Calculated properties

Calculations on the (11-20) facet of Ca2SbCl (P3m1, No. 156) (thickness t = 4.6 Å) with DFT (PBEsol) yield an electron affinity of 2.78 eV.
With HSE06@PBE, we obtain for the (0 0 1) facet of ordered Ge0.5Si0.5O2 (C2, No. 5) (thickness t = 6.3 Å) an electron affinity of 4.47 eV.